With PBE, we obtain for ordered Hf0.75Zr0.25O2 (Amm2) (-0.75% equibiaxial strain in (001)) a total energy per atom referenced to zero strain of 2.448 meV per atom and an average in-plane stress (tensile positive) of -4.297 GPa.
With MACE-MPA-0 (machine-learned potential), we obtain for InAg (P-6m2) (+2% equibiaxial strain in (11-20)) a total energy per atom referenced to zero strain of 3.034 meV per atom and an average in-plane stress (tensile positive) of 1.103 GPa.
With non-SCC DFTB (tight binding), we obtain for SiO2 (Ima2) (+0.75% uniaxial strain along [100]) a total energy per atom referenced to zero strain of 0.108 meV per atom and a longitudinal stress in uniaxial tension (+) or compression (−) of 0.299 GPa.
Calculations on W4Ag (Fmmm) (+2.4% biaxial strain in the (001) plane, other dimensions held) with MACE-MPA-0 (machine-learned potential) yield a total energy per atom referenced to zero strain of 31.91 meV per atom and an average in-plane stress (tensile positive) of 12.16 GPa.
Calculations on ordered Ba0.8Ca0.2O (I4/mmm) (-0.8% equibiaxial strain in (100)) with rigid-ion Morse (force field) yield a total energy per atom referenced to zero strain of 0.880 meV per atom and an average in-plane stress (tensile positive) of -0.917 GPa.
Calculations on ordered In0.75Ga0.25P (Cm) (biaxially strained by +1.5% in the (001) plane, cell otherwise fixed) with PET-OMat-S (machine-learned potential) yield a total energy per atom referenced to zero strain of 4.931 meV per atom and an average in-plane stress (tensile positive) of 2.023 GPa.
With PBEsol, we obtain for SiGe (Pmma) (-1.2% biaxial strain in the (100) plane) a total energy per atom referenced to zero strain of 3.661 meV per atom and an average in-plane stress (tensile positive) of -2.269 GPa.
Calculations on PtHfSe4 (P2/m) (+1% equibiaxial strain in (100)) with PET-OMat-S+D3(BJ) (machine-learned potential) yield a total energy per atom referenced to zero strain of 1.566 meV per atom and an average in-plane stress (tensile positive) of 1.084 GPa.
With SevenNet-0 (machine-learned potential), we obtain for ordered Si0.5Sn0.5 (Cm) (+1.5% [010] uniaxial strain, lateral dimensions fixed) a total energy per atom referenced to zero strain of 1.194 meV per atom and a longitudinal stress in uniaxial tension (+) or compression (−) of 0.931 GPa.
Calculations on GeSi3O8 (C2) (+2% biaxial strain in the (001) plane) with SevenNet-l3i5 (machine-learned potential) yield a total energy per atom referenced to zero strain of 2.010 meV per atom and an average in-plane stress (tensile positive) of 1.013 GPa.
With PET-OMat-S (machine-learned potential), we obtain for Sc2PBr2Cl (Pmmm) (+2% equibiaxial strain in (010)) a total energy per atom referenced to zero strain of 9.057 meV per atom and an average in-plane stress (tensile positive) of 2.798 GPa.
With PBEsol, we obtain for ordered Zn0.25Cd0.75S (Cm) (+1% [001] uniaxial strain) a total energy per atom referenced to zero strain of 0.370 meV per atom and a longitudinal stress in uniaxial tension (+) or compression (−) of 0.579 GPa.
With r2SCAN, we obtain for Cu2PbO2 (C2/c) (-0.75% biaxial strain in the (010) plane) a total energy per atom referenced to zero strain of 0.558 meV per atom and an average in-plane stress (tensile positive) of -0.681 GPa.
Calculations on PtSi2C2Sn (Imm2) (+2% [100] uniaxial strain) with optB88-vdW yield a total energy per atom referenced to zero strain of 4.744 meV per atom and a longitudinal stress in uniaxial tension (+) or compression (−) of 5.364 GPa.
Calculations on InGaSb2 (P3m1) (+3% uniaxial strain along [1-100]) with PBE yield a total energy per atom referenced to zero strain of 5.291 meV per atom and a longitudinal stress in uniaxial tension (+) or compression (−) of 1.613 GPa.
With PET-OMAD-S (machine-learned potential), we obtain for Zn3HgS2Te2 (P3m1) (-1% equibiaxial strain in (0001)) a total energy per atom referenced to zero strain of 1.445 meV per atom and an average in-plane stress (tensile positive) of -0.947 GPa.
With Vashishta (force field), we obtain for 4H-SiC (P63mc) (+2.4% uniaxial strain along [1-100]) a total energy per atom referenced to zero strain of 5.888 meV per atom and a longitudinal stress in uniaxial tension (+) or compression (−) of 7.533 GPa.
Calculations on Cd2SrSb2 (P-3m1) (biaxially strained by +2.25% in the (10-10) plane, cell otherwise fixed) with PET-OMat-S (machine-learned potential) yield a total energy per atom referenced to zero strain of 7.892 meV per atom and an average in-plane stress (tensile positive) of 1.702 GPa.
Calculations on Ge3Si3N8 (Pm) (+1% uniaxial strain along [001], other dimensions held) with MACE-MPA-0 (machine-learned potential) yield a total energy per atom referenced to zero strain of 1.192 meV per atom and a longitudinal stress in uniaxial tension (+) or compression (−) of 3.267 GPa.
With GFN1-xTB (tight binding), we obtain for Ti4CN3 (Cmmm) (-2% biaxial strain in the (001) plane) a total energy per atom referenced to zero strain of 9.555 meV per atom and an average in-plane stress (tensile positive) of -8.756 GPa.
Calculations on ζ-Mn2N (Pbcn) (+1.2% uniaxial strain along [001]) with PET-OMat-S (machine-learned potential) yield a total energy per atom referenced to zero strain of 0.861 meV per atom and a longitudinal stress in uniaxial tension (+) or compression (−) of 2.440 GPa.
With SevenNet-0 (machine-learned potential), we obtain for Pb2ZrTiO6 (lead zirconate titanate 50/50) (Amm2) (+1.5% equibiaxial strain in (001)) a total energy per atom referenced to zero strain of 2.187 meV per atom and an average in-plane stress (tensile positive) of 1.706 GPa.
With PBE, we obtain for cerussite (PbCO3) (Pnma) (-1% biaxial strain in the (001) plane) a total energy per atom referenced to zero strain of 0.775 meV per atom and an average in-plane stress (tensile positive) of -0.695 GPa.
Calculations on Pb3SiGe4 (P3m1) (+0.75% [1-100] uniaxial strain) with MACE-MPA-0 (machine-learned potential) yield a total energy per atom referenced to zero strain of 0.249 meV per atom and a longitudinal stress in uniaxial tension (+) or compression (−) of 0.360 GPa.
Calculations on thortveitite-type scandium pyrosilicate (-2% equibiaxial strain in (001)) with PBE yield a total energy per atom referenced to zero strain of 7.268 meV per atom and an average in-plane stress (tensile positive) of -4.782 GPa.
With PBEsol, we obtain for GaAlIn2O6 (Cm) (+4.5% equibiaxial strain in (100)) a total energy per atom referenced to zero strain of 23.88 meV per atom and an average in-plane stress (tensile positive) of 7.205 GPa.
Calculations on Nb3AsP2 (Cm) (biaxially strained by +2.25% in the (001) plane, cell otherwise fixed) with PET-OMAD-S (machine-learned potential) yield a total energy per atom referenced to zero strain of 18.17 meV per atom and an average in-plane stress (tensile positive) of 7.704 GPa.
Calculations on MoW2Si6 (C222) (+3% equibiaxial strain in (001)) with PBEsol yield a total energy per atom referenced to zero strain of 29.57 meV per atom and an average in-plane stress (tensile positive) of 11.24 GPa.
Calculations on ordered Mg0.4Zn0.6O (R3m) (biaxially strained by -2.25% in the (11-20) plane, cell otherwise fixed) with rigid-ion Morse (force field) yield a total energy per atom referenced to zero strain of 12.23 meV per atom and an average in-plane stress (tensile positive) of -7.719 GPa.
With PET-MAD-S 1.6 (machine-learned potential), we obtain for α-silver orthovanadate (+3% equibiaxial strain in (001)) a total energy per atom referenced to zero strain of 4.431 meV per atom and an average in-plane stress (tensile positive) of 1.522 GPa.
Calculations on ordered Sn0.25Si0.25Ge0.5 (P3m1) (+2% equibiaxial strain in (0001)) with PET-OMAD-S (machine-learned potential) yield a total energy per atom referenced to zero strain of 7.652 meV per atom and an average in-plane stress (tensile positive) of 2.382 GPa.
With PBE, we obtain for elemental silicon clathrate VIII (+1.2% [001] uniaxial strain) a total energy per atom referenced to zero strain of 1.225 meV per atom and a longitudinal stress in uniaxial tension (+) or compression (−) of 1.506 GPa.